{"formula": "H/Si0.5Ge0.5(100)-(2×1) with two H per dimer, one on each atom", "case": "O atom (bonded to 2 Si of the surface) of reacted N2O (split into N2 (with no bond to the surface) and O (on Si)), at a coverage of 0.82/nm²", "xc": "PBEsol ΔSCF on r2SCAN+rVV10 geometries", "remark": "not checked against measurements; one random arrangement of the alloy; other products may be lower", "O 1s CLS vs. N-bonded O in gas-phase N2O [eV]": -5.94}
{"formula": "Hacac adsorbed on Ru/Si-terminated CsCl-type RuSi(110)", "case": "Hacac: acetylacetone (enol)", "xc": "optB88-vdW//rev-vdW-DF2", "remark": "the same calculation in rev-vdW-DF2 missed its lab check", "adsorption energy E_ads (negative = bound) [eV]": -0.95, "E_form (ref. CH4(g), H2O(g), H2(g)) [eV]": 4.27}
{"formula": "N + W system (two neutral atoms in free space)", "case": "lowest state found, E(AB) − E(A) − E(B)", "xc": "scalar-relativistic MP2", "remark": "not checked against measurements", "interaction potential at an internuclear distance of 0.5 Å [eV]": 768.3, "interaction potential at an internuclear distance of 0.6 Å [eV]": 422.2}
{"formula": "In-Ga-Zn oxide (amorphous, 1:2:1 metal atomic ratio)", "case": "O atom (bonded to 1 In, 2 Ga and 1 Zn at 1.85 to 2.24 Å) (the lower in coupling of 2 such), quenched sample no. 1, free of defects", "xc": "HSE06 on r2SCAN geometries", "remark": "such values missed their lab check; a learned potential made the glass", "C_Q(¹⁷O) [MHz]": -2.33}
{"formula": "hexagonal Os (osmium)", "sg": "P63/mmc", "case": "freestanding 0.47 nm thick membrane with (10-10) surface orientation, made, 4 atomic layers, both surfaces Os-terminated and cleaved 0.79 Å above the next layer, T = 300 K, transport along [0001]", "xc": "PBEsol + non-self-consistent spin-orbit coupling on rescaled r2SCAN geometries", "remark": "not checked against measurements", "ballistic conductance per unit width [G₀/nm]": 7.16, "Sharvin conductance per unit area [×10¹⁵ S/m²]": 1.17, "ballistic G/A as a fraction of the bulk value": 0.842, "σ/σ_bulk in the constant relaxation time approximation with τ = τ_bulk": 0.488}
{"formula": "Cu2O(100) with 5.6 bridging OH per nm² (a model of copper's native oxide)", "case": "reaction Ru(tmm)(CO)3 → Ru(tmm)(CO)2* + CO (Ru(tmm)(CO)3 = tricarbonyl(trimethylenemethane)ruthenium) at a full inhibitor layer of acetic acid (bound by AcOH + OH* → C2H3O2* + H2O; 5.6 per nm²), 1.43 nm² cell, gas at 10 Pa", "xc": "transition-state theory on HSE06-D3(BJ)//r2SCAN+rVV10", "remark": "not checked against measurements; a surface atom is drawn up, over an unknown barrier; from a constrained structure, not a true saddle; its electronic state is in doubt; with estimated vibrations", "log10 k_fwd (k_fwd in s⁻¹, adsorbed reactant) at 250 °C": -43.6}
{"formula": "sinoite (disilicon dinitride oxide)", "case": "B-for-Si substitution complexed with a N monovacancy (BSi–VN), charge -1, spin 1/2, about C1 symmetry, nucleus: Si with 1 O at 1.65 Å, 2 N at 1.74 to 1.77 Å and 1 Si at 2.48 Å, 3.43 Å from the atom with the most spin", "xc": "DD-PBE0 on HSE06 geometries", "remark": "this charge is never the stable one", "Voronoi spin population of the atom [electrons]": 0.172}
{"formula": "reaction Ru(PhEt)(chd)* → Ru(cyclo[CH2CHCHCHCHCH])(PhEt)* + H* on Ru(10-15)", "case": "PhEt: ethylbenzene, chd: 1,3-cyclohexadiene", "xc": "rev-vdW-DF2", "remark": "this method missed its lab check", "saddle-point energy with respect to the gaseous reactant [eV]": -5.25}
{"formula": "thermal ALD of PtSi on Si-terminated PtSi(011) (axes b < a < c) from PtF6, then SiH4, then H2", "case": "doses: 10 Pa for 2 s then 100 Pa for 10 s then 100 Pa for 10 s, with 5 s purges", "xc": "a mean-field microkinetic model on rev-vdW-DF2 (worse than guessing on published processes)", "remark": "this model missed its lab check; some by-products' volatility is assumed; saturation is unsure, as dense layers rebuild the surface; by-products leave only because the model's crowding weakens their binding; self-limited growth, off the film's composition; not yet steady", "net Pt atom uptake per ALD cycle at 100 °C [atoms/nm²]": 0.59, "net Si atom uptake per ALD cycle at 100 °C [atoms/nm²]": 0.00}
{"formula": "the aqueous cleavage of the Ga-O bond of Ga(OH)2(H2O)-OSi(OH)3 (a cluster model of a silicate of Ga) by HF2⁻", "case": "3 further explicit waters, etchant at 1 mol/L, a path on which the metal first binds the new group", "xc": "r2SCAN-D4/SMD//B3LYP-D4", "remark": "this method missed its lab check; includes the metal's uptake of water; the metal may hold too few waters; forms with a further bridge, which can be much lower, were left out", "free-energy change from the separated reactants to the third intermediate at 25 °C (scissile bond intact, incoming non-water group coordinated to the metal) [kJ mol⁻¹]": -43.8, "free energy of the Ga–O bond-breaking transition state TS4 relative to the isolated reactants at 25 °C [kJ mol⁻¹]": -34.8, "ΔGPC relative to isolated reactants (T = 25 °C) [kJ mol⁻¹]": -42.2}
{"formula": "Cr + Mn system (two neutral atoms in free space)", "case": "lowest electronic state obtained, classical binary collision, repulsive part of the potential only, energy in the centre-of-mass frame", "xc": "scalar-relativistic ωB97M-V", "remark": "not checked against measurements", "MTCS at 100 eV [Å²]": 2.77, "MTCS at 300 eV [Å²]": 1.76, "MTCS at 1000 eV [Å²]": 0.988, "MTCS at 3000 eV [Å²]": 0.510}
{"formula": "(2×1)-reconstructed Si(100) surface with one Si–OH and one Si–H per dimer, all Si–OH on the same side of the row", "case": "surface Si atom (bonded to O and Si, and to F and Cl of the adsorbate; 0.6 Å above the adsorbate-free surface's top heavy atom) beside reacted ClF3 (split into Cl (on Si) and 3 × F (on Si)), at a coverage of 0.85/nm²", "xc": "r2SCAN on r2SCAN+rVV10 geometries", "remark": "other products may be lower", "net Bader charge of the silicon atom in the ground state [e]": 2.21, "final-state Bader charge of Si, including the core-hole charge [e]": 1.91}
{"formula": "Ag on S's site in free-standing monolayer 2H-WS2", "xc": "HSE06", "remark": "such sites, shapes and spins missed their lab check", "μ_spin, net, at charge -1 [μB]": 2, "shortest Ag–W interatomic distance at charge -1 [Å]": 2.84, "QB(Ag) at q = -1 [e]": 0.13}
{"formula": "gas-phase reaction Pt(MeCp)Me3 + HF → Pt(MeCp)Me2F + CH4", "xc": "r2SCAN-D4//PBE0-D3(BJ)", "remark": "not checked against measurements; the barrier from the reactants' complex may be much higher", "ΔH^‡ at 298 K for one step, referenced to isolated reactants [kJ mol⁻¹]": 110.2}
{"formula": "Al(Me-amd)(CH3)2 adsorbed on Al-terminated RuAl(100)", "case": "Me-amd: N,N'-dimethylacetamidinate", "xc": "rev-vdW-DF2", "maximum C-N bond length within the adsorbate [Å]": 1.54, "d_C–C of the adsorbed species [Å]": 1.53}
{"formula": "ZnSe (zinc selenide)", "case": "O-for-Se substitution (OSe)", "xc": "DD-RSH-CAM", "only thermodynamically stable charge state [e]": 0.00}
{"formula": "gas-phase dissociative electron attachment e⁻ + MoO(OEt) → Mo(OEt) + O⁻", "xc": "ωB97M-V//ωB97X-D3(BJ)", "remark": "not checked against measurements; unsure, as CCSD(T) disagrees", "thermodynamic threshold energy at 0 K [eV]": 5.16}
{"formula": "tetragonal InRh2La2", "sg": "P4/mbm", "case": "r²SCAN geometry", "xc": "PBEsol + Boltzmann transport with a constant mean free path", "remark": "the same calculation in r2SCAN missed its lab check", "nH(295 K) from the magnitude of the mean Hall coefficient [×10²² cm⁻³]": 1.56, "μH(295 K) per nm of mean free path [cm² V⁻¹ s⁻¹]": 1.70}
{"formula": "the aqueous cleavage of the Ge-H bond of Ge(SiH3)(OH)2-H (a cluster model of SiGe) by HF", "case": "3 further explicit waters, etchant at 1 mol/L, direct path with no adduct", "xc": "ωB97M-V/C-PCM//B3LYP-D4", "remark": "this method missed its lab check; a lower path may exist; ωB97M-V's barriers for Ge and SiGe are far above those from measured etch rates", "overall free-energy barrier ΔG‡ (25 °C, largest climb from the reactants or any earlier minimum) [kJ mol⁻¹]": 110.6, "log10 of the per-bond transition state theory rate in s⁻¹ at 25 °C in 1 M etchant": -6.6}
{"formula": "(0001) surface of fluorinated α-Al2O3, 15.3 F atoms/nm²", "case": "reaction Al(HCOO)2* + F* → Al vacancy + AlF(HCOO)2(g) at a top Al atom (originally bonded to 3 O and 3 F), 1.37 nm^2 surface supercell", "xc": "RPBE//r2SCAN+rVV10", "remark": "not checked against measurements", "E_des of the etch product [eV]": 0.46}
{"formula": "SiGe (F-43m) with B on 6.25% of the Ge sites (1.5×10²¹ cm⁻³)", "case": "ordered alloy, periodic array of neutral dopants, at the undoped r2SCAN lattice, no spin-orbit coupling", "xc": "HSE06 on r2SCAN geometries", "remark": "not checked against measurements", "band velocity at the Fermi surface normalized to the undoped band's (corrected for the dopant array's band folding)": 0.99, "Fermi-surface spectral weight of the unfolded band [%]": 97, "B-projected weight of the band at EF [%]": 2.6, "fraction of the band on the replaced host atom prior to doping, at the Fermi surface [%]": 3.7}
{"formula": "lone Ti ad-atom on Mo(110)", "xc": "RPBE", "remark": "the same calculation in r2SCAN+rVV10 missed its lab check on metal adatoms", "adsorption energy relative to the free atom (negative = bound) [eV]": -4.655}
{"formula": "the Ta adatom on Si/Ta-terminated CuAl2-type Ta2Si(110)", "case": "ideal cut, lowest-energy termination", "xc": "RPBE", "remark": "not checked against measurements; its lowest form is Ta on Si's site plus Si adatom; this ideal face wouldn't be stable in equilibrium", "effective formation energy, measured from the perfectly stoichiometric bulk crystal at 300 °C [eV]": 1.40}
{"formula": "reconstructed bare β-Ga2O3(010) after substitution of Cl for O (7.3 O sites per nm², 2 Cl per site)", "case": "reaction O(surface) + Cl2(g) → 2 Cl(surface) + 1/2 O2(g), 1.37 nm^2 surface supercell", "xc": "RPBE//r2SCAN+rVV10", "remark": "not checked against measurements; a rebuilt layer, which a real surface needn't reach", "mean energy change of the reaction on going from zero to this coverage [eV]": -0.38}